Relaxed structures from a DFT study of interstitial Hf at the 30° Shockley partial in Si (Fd-3m)

They can include metastable forms and reference structures, such as a clean host or a free molecule. Learned potentials proposed many of the starting structures, and made any amorphous part.

The defect in the dipole's cell (HfSi576, charge -2), relaxed in r2SCAN:
577
Lattice="20.5541 -18.8822 0.9265 19.5229 18.8822 -0.7957 0 0 15.3992" pbc="T T T"
Si 11.997 9.03 -0.309
Si 27.567 9.822 -0.267
Si 16.497 5.89 -0.152
Si 25.374 6.682 -0.181
Si 25.358 9.028 -0.188
Si 14.236 9.814 -0.199
Si 14.266 12.181 -0.175
Si 16.548 3.533 -0.085
Si 23.216 3.538 -0.076
Si 23.166 5.889 -0.131
Si 18.721 6.671 -0.126
Si 18.705 9.027 -0.14
Si 20.929 9.81 -0.137
Si 20.941 12.166 -0.108
Si 16.507 12.958 -0.114
Si 23.161 12.952 -0.135
Si 23.2 15.308 -0.068
Si 21.011 2.744 -0.049
Si 16.569 15.318 -0.04
Si 18.81 16.108 -0.02
Si 12.383 -0.413 0.146
Si 18.913 -0.398 0.086
Si 14.554 0.388 0.074
Si 21.117 0.39 0.067
Hf 30.332 -1.11 0.248
Si 12.429 -2.781 0.27
Si 25.753 -2.746 0.26
Si 28.073 -6.653 0.404
Si 10.292 -6.037 0.435
Si 10.29 -3.727 0.437
Si 30.334 -5.919 0.536
Si 8.052 -6.728 0.554
Si 30.502 -3.592 0.667
Si 5.884 -2.773 0.67
Si 5.958 -0.391 0.846
Si 32.707 -2.758 0.885
Si 3.795 0.412 0.936
Si 39.557 -0.406 1.063
Si 32.775 -0.349 1.086
Si 37.366 0.397 1.102
Si 4.069 2.767 1.16
Si 6.338 3.533 1.243
Si 6.382 5.899 1.321
Si 33.097 3.577 1.41
Si 33.124 5.923 1.465
Si 8.631 6.653 1.521
Si 28.697 6.708 1.605
Si 28.688 9.048 1.629
Si 10.888 9.83 1.599
Si 9.191 -0.624 1.719
Si 10.952 2.695 1.68
Si 30.884 2.83 1.677
Si 13.137 5.879 1.683
Si 26.497 5.897 1.727
Si 15.358 9.031 1.738
Si 24.251 9.804 1.747
Si 24.338 2.748 1.846
Si 13.176 3.517 1.764
Si 26.534 3.544 1.769
Si 19.838 5.883 1.807
Si 15.367 6.67 1.758
Si 22.055 6.667 1.796
Si 22.036 9.02 1.784
Si 17.59 9.812 1.783
Si 17.612 12.171 1.813
Si 24.256 12.152 1.773
Si 19.841 12.956 1.827
Si 24.473 0.396 1.944
Si 17.676 2.744 1.862
Si 19.891 3.529 1.866
Si 19.896 15.314 1.899
Si 22.12 16.11 1.881
Si 15.6 -0.403 2.046
Si 22.269 -0.399 1.984
Si 28.635 -0.344 2.007
Si 11.251 0.369 2.042
Si 17.803 0.392 2.008
Si 17.967 -16.116 2.082
Si 20.192 -15.318 2.07
Si 20.243 -12.961 2.147
Si 20.179 -3.536 2.119
Si 15.73 -2.756 2.133
Si 22.395 -2.751 2.126
Si 15.814 -12.172 2.195
Si 22.474 -12.174 2.166
Si 15.821 -9.82 2.226
Si 22.494 -9.813 2.198
Si 18.037 -9.032 2.192
Si 24.727 -9.03 2.249
Si 18.018 -6.679 2.183
Si 24.721 -6.664 2.228
Si 13.574 -5.91 2.244
Si 20.235 -5.892 2.175
Si 13.532 -3.557 2.196
Si 26.933 -3.505 2.214
Si 11.387 -9.071 2.344
Si 26.955 -5.869 2.312
Si 9.175 -2.885 2.329
Si 29.205 -9.846 2.409
Si 11.379 -6.732 2.37
Si 29.173 -2.702 2.399
Si 30.807 0.584 2.357
Si 31.468 -6.676 2.502
Si 6.946 -5.957 2.498
Si 6.967 -3.618 2.545
Si 33.714 -5.896 2.669
Si 7.261 0.366 2.696
Si 33.823 -3.531 2.791
Si 36.06 -2.763 2.84
Si 2.724 -0.403 2.854
Si 0.534 0.4 2.902
Si 36.212 -0.395 2.989
Si 34.012 0.408 3.052
Si 7.483 2.708 3.151
Si 34.185 2.771 3.296
Si 32.025 6.704 3.413
Si 9.753 3.435 3.538
Si 9.756 5.827 3.48
Si 29.783 6.017 3.544
Si 11.999 9.023 3.549
Si 29.78 3.709 3.551
Si 11.992 6.646 3.586
Si 27.582 9.805 3.581
Si 14.317 2.735 3.729
Si 27.631 2.795 3.709
Si 16.491 5.885 3.699
Si 23.176 5.883 3.717
Si 18.717 6.668 3.724
Si 25.387 6.673 3.662
Si 18.705 9.025 3.709
Si 25.367 9.024 3.658
Si 14.235 9.816 3.654
Si 20.929 9.81 3.712
Si 14.259 12.185 3.679
Si 20.948 12.168 3.74
Si 16.501 12.959 3.741
Si 23.17 12.956 3.712
Si 21.019 2.743 3.798
Si 16.541 3.527 3.766
Si 23.226 3.53 3.771
Si 16.582 15.319 3.831
Si 23.222 15.313 3.777
Si 18.812 16.109 3.846
Si 18.953 -0.397 3.924
Si 25.497 -0.4 3.927
Si 21.155 0.391 3.905
Si 27.657 0.438 3.945
Si 21.278 -16.114 3.988
Si 16.877 -15.319 4.03
Si 23.521 -15.319 4.018
Si 19.058 -2.751 4.033
Si 12.233 -0.431 4.049
Si 14.444 0.385 3.953
Si 16.915 -12.963 4.103
Si 23.579 -12.96 4.094
Si 19.135 -12.174 4.08
Si 19.148 -9.817 4.113
Si 21.372 -9.032 4.12
Si 21.356 -6.675 4.107
Si 16.906 -5.896 4.108
Si 23.582 -5.893 4.138
Si 16.851 -3.543 4.057
Si 23.534 -3.536 4.068
Si 12.421 -2.777 4.125
Si 25.759 -2.743 4.107
Si 25.822 -12.184 4.163
Si 12.508 -9.845 4.238
Si 25.848 -9.817 4.187
Si 14.713 -9.037 4.161
Si 14.696 -6.687 4.156
Si 28.088 -9.034 4.306
Si 28.098 -6.655 4.262
Si 10.249 -5.919 4.291
Si 10.231 -3.557 4.3
Si 30.365 -3.468 4.33
Si 8.049 -6.729 4.405
Si 30.339 -5.85 4.382
Si 5.926 -2.791 4.513
Si 6.139 -0.429 4.634
Si 32.643 -2.731 4.671
Si 3.932 0.394 4.739
Si 30.873 0.581 4.77
Si 39.47 -0.401 4.931
Si 32.954 -0.395 4.998
Si 37.264 0.401 4.977
Si 4.088 2.758 4.998
Si 6.351 3.522 5.076
Si 33.119 3.606 5.245
Si 6.389 5.891 5.162
Si 33.133 5.943 5.319
Si 30.917 2.85 5.38
Si 8.635 6.65 5.367
Si 10.882 9.836 5.447
Si 10.925 2.68 5.546
Si 13.128 5.867 5.538
Si 28.691 6.717 5.505
Si 28.687 9.054 5.504
Si 13.16 3.501 5.619
Si 26.521 3.553 5.638
Si 26.49 5.905 5.591
Si 15.361 6.661 5.609
Si 22.055 6.665 5.64
Si 15.357 9.024 5.587
Si 22.036 9.018 5.631
Si 17.59 9.807 5.632
Si 24.25 9.803 5.59
Si 24.253 12.15 5.623
Si 17.679 2.744 5.706
Si 24.328 2.746 5.71
Si 19.893 3.529 5.711
Si 19.839 5.882 5.654
Si 17.615 12.167 5.659
Si 19.845 12.955 5.673
Si 19.913 15.313 5.747
Si 22.136 16.112 5.724
Si 28.951 -0.385 5.76
Si 17.825 0.392 5.828
Si 24.425 0.393 5.848
Si 17.948 -16.117 5.942
Si 20.179 -15.32 5.926
Si 15.631 -0.404 5.851
Si 22.235 -0.403 5.863
Si 20.235 -12.962 5.998
Si 15.822 -12.162 6.043
Si 22.466 -12.174 6.019
Si 22.489 -9.814 6.049
Si 18.039 -9.029 6.043
Si 18.016 -6.676 6.036
Si 20.233 -5.893 6.027
Si 13.536 -3.561 6.043
Si 20.178 -3.538 5.969
Si 15.732 -2.757 5.973
Si 22.394 -2.755 5.975
Si 11.1 0.349 5.99
Si 15.823 -9.813 6.077
Si 24.723 -9.033 6.1
Si 24.717 -6.671 6.078
Si 13.579 -5.913 6.086
Si 26.921 -3.517 6.071
Si 11.388 -9.075 6.169
Si 11.382 -6.737 6.171
Si 26.952 -5.883 6.159
Si 29.159 -2.712 6.169
Si 29.206 -9.85 6.257
Si 31.452 -6.667 6.342
Si 9.152 -2.874 6.306
Si 6.941 -5.96 6.352
Si 6.952 -3.623 6.423
Si 33.696 -5.898 6.525
Si 33.739 -3.529 6.612
Si 2.774 -0.399 6.643
Si 7.106 0.396 6.645
Si 36.003 -2.765 6.678
Si 0.575 0.402 6.699
Si 36.152 -0.398 6.908
Si 9.153 -0.621 6.96
Si 33.943 0.421 7.009
Si 7.456 2.726 7.02
Si 34.154 2.781 7.155
Si 9.749 5.833 7.334
Si 32.026 6.711 7.267
Si 9.738 3.445 7.394
Si 29.842 3.536 7.386
Si 29.826 5.899 7.386
Si 11.988 6.648 7.436
Si 11.994 9.027 7.395
Si 27.567 9.824 7.433
Si 16.496 5.887 7.547
Si 25.37 6.688 7.511
Si 25.356 9.033 7.507
Si 14.234 9.811 7.5
Si 14.26 12.179 7.522
Si 14.33 2.734 7.575
Si 27.646 2.767 7.553
Si 16.548 3.531 7.614
Si 23.21 3.534 7.624
Si 23.164 5.887 7.569
Si 18.721 6.669 7.573
Si 18.707 9.025 7.558
Si 20.93 9.809 7.56
Si 20.944 12.165 7.589
Si 16.503 12.954 7.583
Si 23.163 12.953 7.562
Si 23.208 15.308 7.631
Si 25.611 -0.397 7.748
Si 27.817 0.418 7.677
Si 21.005 2.743 7.651
Si 16.565 15.314 7.66
Si 18.809 16.108 7.68
Si 21.29 -16.114 7.83
Si 12.384 -0.413 7.845
Si 18.907 -0.399 7.785
Si 14.555 0.388 7.773
Si 21.109 0.389 7.766
Si 16.859 -15.32 7.889
Si 23.532 -15.323 7.857
Si 23.584 -12.963 7.937
Si 19.131 -12.176 7.933
Si 16.838 -3.541 7.905
Si 23.53 -3.536 7.917
Si 19.042 -2.752 7.878
Si 16.908 -12.963 7.957
Si 25.827 -12.191 8.007
Si 19.148 -9.819 7.964
Si 25.849 -9.822 8.035
Si 14.708 -9.039 8.013
Si 21.371 -9.033 7.971
Si 14.685 -6.689 8.009
Si 21.357 -6.676 7.957
Si 16.895 -5.895 7.959
Si 23.582 -5.893 7.987
Si 12.429 -2.781 7.969
Si 25.757 -2.747 7.958
Si 12.493 -9.824 8.092
Si 28.089 -6.659 8.113
Si 10.293 -6.037 8.134
Si 10.291 -3.728 8.136
Si 28.087 -9.038 8.155
Si 30.325 -5.836 8.225
Si 30.323 -3.445 8.173
Si 8.052 -6.727 8.254
Si 5.89 -2.773 8.369
Si 32.601 -2.723 8.537
Si 5.964 -0.391 8.537
Si 3.802 0.413 8.621
Si 39.558 -0.406 8.75
Si 37.365 0.397 8.794
Si 4.071 2.767 8.856
Si 6.339 3.533 8.941
Si 32.826 -0.378 8.956
Si 6.382 5.898 9.02
Si 33.113 3.602 9.127
Si 33.132 5.942 9.173
Si 8.631 6.652 9.221
Si 28.697 6.715 9.307
Si 28.689 9.053 9.33
Si 10.878 9.845 9.291
Si 9.192 -0.624 9.416
Si 10.953 2.694 9.38
Si 30.904 2.867 9.361
Si 13.137 5.876 9.383
Si 26.49 5.922 9.421
Si 15.359 9.028 9.435
Si 24.25 9.809 9.443
Si 24.335 2.753 9.547
Si 13.176 3.515 9.464
Si 26.522 3.578 9.46
Si 19.836 5.883 9.507
Si 15.367 6.667 9.457
Si 22.052 6.669 9.495
Si 22.035 9.021 9.483
Si 17.591 9.809 9.48
Si 17.613 12.168 9.508
Si 24.255 12.155 9.471
Si 19.843 12.955 9.523
Si 24.461 0.398 9.649
Si 17.673 2.743 9.562
Si 19.887 3.529 9.566
Si 19.901 15.311 9.593
Si 22.126 16.11 9.576
Si 15.597 -0.403 9.746
Si 22.258 -0.398 9.684
Si 28.826 -0.371 9.675
Si 11.251 0.368 9.741
Si 17.799 0.39 9.708
Si 17.966 -16.117 9.784
Si 20.192 -15.319 9.77
Si 20.242 -12.962 9.846
Si 20.165 -3.537 9.81
Si 15.729 -2.757 9.832
Si 22.376 -2.752 9.811
Si 15.821 -12.162 9.899
Si 22.472 -12.177 9.866
Si 15.823 -9.813 9.927
Si 22.489 -9.818 9.898
Si 18.039 -9.029 9.892
Si 24.722 -9.037 9.949
Si 18.016 -6.677 9.881
Si 24.71 -6.675 9.928
Si 13.575 -5.909 9.944
Si 20.232 -5.892 9.873
Si 13.532 -3.556 9.895
Si 26.899 -3.522 9.928
Si 11.389 -9.068 10.046
Si 26.941 -5.885 10.009
Si 9.178 -2.885 10.028
Si 29.126 -2.704 10.033
Si 30.901 0.602 9.962
Si 29.203 -9.848 10.108
Si 11.379 -6.729 10.071
Si 31.448 -6.654 10.184
Si 6.946 -5.955 10.199
Si 6.971 -3.616 10.246
Si 33.701 -5.906 10.365
Si 7.26 0.366 10.393
Si 33.744 -3.543 10.451
Si 36.017 -2.776 10.518
Si 2.744 -0.404 10.539
Si 0.561 0.401 10.581
Si 36.302 -0.42 10.713
Si 34.135 0.38 10.802
Si 7.483 2.707 10.85
Si 34.202 2.757 11.001
Si 32.03 6.713 11.12
Si 9.752 3.435 11.238
Si 9.756 5.827 11.179
Si 29.79 6.023 11.243
Si 11.995 9.028 11.238
Si 29.792 3.715 11.251
Si 11.991 6.649 11.281
Si 14.235 9.812 11.349
Si 27.582 9.809 11.283
Si 14.316 2.734 11.43
Si 27.623 2.841 11.387
Si 16.491 5.884 11.399
Si 23.173 5.889 11.416
Si 18.716 6.668 11.425
Si 25.381 6.691 11.359
Si 18.705 9.026 11.408
Si 25.363 9.036 11.356
Si 20.929 9.812 11.411
Si 14.26 12.179 11.373
Si 20.947 12.169 11.439
Si 16.503 12.953 11.434
Si 23.17 12.956 11.412
Si 27.661 0.498 11.515
Si 21.016 2.745 11.498
Si 16.539 3.527 11.467
Si 23.222 3.535 11.471
Si 16.566 15.311 11.51
Si 23.222 15.313 11.476
Si 18.805 16.107 11.529
Si 18.947 -0.396 11.624
Si 25.515 -0.386 11.62
Si 21.148 0.392 11.605
Si 21.286 -16.114 11.685
Si 16.886 -15.318 11.735
Si 23.525 -15.318 11.715
Si 19.055 -2.75 11.731
Si 14.442 0.385 11.654
Si 16.919 -12.962 11.805
Si 23.582 -12.959 11.794
Si 19.138 -12.174 11.781
Si 19.148 -9.817 11.813
Si 21.371 -9.033 11.82
Si 21.35 -6.676 11.805
Si 16.906 -5.894 11.808
Si 23.572 -5.891 11.833
Si 16.85 -3.542 11.756
Si 23.496 -3.534 11.752
Si 12.422 -2.776 11.827
Si 25.706 -2.739 11.792
Si 12.231 -0.43 11.75
Si 25.823 -12.183 11.862
Si 12.512 -9.838 11.942
Si 25.848 -9.815 11.886
Si 14.716 -9.032 11.863
Si 14.697 -6.683 11.857
Si 28.087 -9.031 12.005
Si 28.093 -6.651 11.961
Si 10.249 -5.916 11.992
Si 10.232 -3.555 12.001
Si 30.328 -3.43 12.019
Si 8.05 -6.727 12.106
Si 30.328 -5.824 12.072
Si 5.926 -2.79 12.212
Si 6.139 -0.428 12.334
Si 32.628 -2.739 12.378
Si 3.932 0.394 12.438
Si 30.955 0.589 12.432
Si 39.541 -0.408 12.618
Si 33.02 -0.413 12.705
Si 37.364 0.393 12.667
Si 4.09 2.759 12.698
Si 6.353 3.523 12.776
Si 33.129 3.593 12.949
Si 6.391 5.892 12.861
Si 33.139 5.934 13.02
Si 30.926 2.843 13.085
Si 8.636 6.653 13.066
Si 10.884 9.842 13.138
Si 10.924 2.68 13.246
Si 13.127 5.869 13.236
Si 28.695 6.716 13.206
Si 28.689 9.054 13.204
Si 28.913 -0.363 13.307
Si 13.16 3.502 13.318
Si 26.517 3.583 13.323
Si 26.485 5.926 13.283
Si 15.36 6.663 13.308
Si 22.056 6.669 13.341
Si 15.356 9.026 13.285
Si 22.034 9.021 13.331
Si 17.59 9.809 13.331
Si 24.25 9.803 13.295
Si 24.251 12.15 13.326
Si 17.679 2.745 13.408
Si 24.331 2.754 13.405
Si 19.894 3.53 13.413
Si 19.839 5.885 13.354
Si 17.613 12.168 13.358
Si 19.844 12.955 13.372
Si 19.903 15.313 13.439
Si 22.13 16.111 13.42
Si 17.825 0.393 13.53
Si 24.433 0.4 13.539
Si 17.967 -16.121 13.64
Si 20.191 -15.317 13.624
Si 15.631 -0.404 13.552
Si 22.239 -0.398 13.558
Si 20.241 -12.961 13.698
Si 15.825 -12.163 13.744
Si 22.47 -12.172 13.718
Si 22.49 -9.813 13.748
Si 18.04 -9.029 13.744
Si 18.017 -6.676 13.736
Si 20.234 -5.891 13.727
Si 13.539 -3.559 13.745
Si 20.174 -3.536 13.669
Si 26.849 -3.501 13.736
Si 15.735 -2.757 13.675
Si 22.388 -2.751 13.674
Si 11.097 0.349 13.692
Si 15.825 -9.813 13.778
Si 24.723 -9.029 13.798
Si 24.711 -6.666 13.774
Si 13.58 -5.912 13.787
Si 26.941 -5.869 13.848
Si 29.015 -2.634 13.76
Si 11.389 -9.071 13.871
Si 11.383 -6.734 13.872
Si 29.206 -9.845 13.954
Si 31.463 -6.657 14.018
Si 9.15 -2.873 14.007
Si 6.939 -5.96 14.053
Si 6.95 -3.622 14.124
Si 33.711 -5.9 14.221
Si 33.755 -3.536 14.309
Si 7.099 0.396 14.35
Si 36.019 -2.768 14.365
Si 2.783 -0.401 14.351
Si 0.59 0.4 14.411
Si 36.256 -0.411 14.568
Si 9.149 -0.62 14.663
Si 34.074 0.385 14.666
Si 7.454 2.726 14.721
Si 34.172 2.754 14.849
Si 9.748 5.834 15.032
Si 32.025 6.707 14.962
Si 9.737 3.445 15.094
Si 29.85 3.524 15.091
Si 29.829 5.89 15.085
Si 11.987 6.651 15.133
Si 27.643 2.791 15.224
Si 27.8 0.457 15.321
Si 14.33 2.735 15.275
Si 25.617 -0.402 15.433
Si 21.294 -16.114 15.531
Si 16.864 -15.325 15.583
Si 23.534 -15.322 15.557
Si 23.586 -12.962 15.637
Si 19.134 -12.176 15.631
Si 16.844 -3.541 15.609
Si 23.527 -3.528 15.619
Si 19.05 -2.751 15.584
Si 16.912 -12.967 15.655
Si 25.828 -12.189 15.706
Si 19.15 -9.819 15.663
Si 25.848 -9.819 15.733
Si 14.708 -9.04 15.712
Si 21.373 -9.031 15.671
Si 14.687 -6.689 15.71
Si 21.359 -6.673 15.656
Si 16.897 -5.895 15.66
Si 23.585 -5.885 15.686
Si 12.494 -9.827 15.79
Si 28.086 -9.035 15.853
